Simulation summary

The etch step (*O)3Si(OSi(CH3)3) + HF(g) + H2O(g) → (*O)3SiF + H2O(g) + Si(CH3)3(OH)(g) (HF replacing OSi(CH3)3, with H2O as the proton's relay) on amorphous SiO2 with 2.1 OSiMe3 and 2.1 OH per nm² (at the Si that starts bonded to O at 1.59, O at 1.61, O at 1.65 and O at 1.65 Å, whose 1.59 Å bond breaks, 1.45 nm² cell) was studied in r²SCAN+rVV10 (remark: one patch of a glass that a learned potential made; one site of one small amorphous model; the product has a lower form), where its product Si-F bond length (new bond) equals 1.57 Å.